We ran r²SCAN+rVV10 on monoclinic Cs3K2InCl6 (#12) and found that its energy above the convex hull is 64 meV atom⁻¹, its cohesive energy (E_coh) is 3.28 eV per atom and its mass per unit volume is 3.12 g/cm3.
We ran r²SCAN+rVV10 on KLiHg2Br6 (R-3) and found that its basal-plane hole effective mass is 1.2 m0 and its hole effective mass along [001] is 24 m0.
We ran r²SCAN on Co2Ni3Ir (C2/m) and found that its Fermi-level density of states g(EF) in the presence of SOC is 0.97 per eV per atom and its cohesive energy including spin-orbit coupling is 4.86 eV per atom.
We ran r²SCAN on hexagonal Y3Co8Sn4 (#186) (remark: metallic, and in good metals electrons carry most of the heat) and found that its Pugh's ductility index (B/G) is 2.30, its longitudinal sound velocity is 4.73 km s⁻¹, its transverse elastic wave velocity vt is 2.48 km s⁻¹, its mean acoustic wave velocity is 2.77 km s⁻¹, its Debye characteristic temperature is 321 K and its minimum lattice thermal conductivity is 0.81 W/m·K.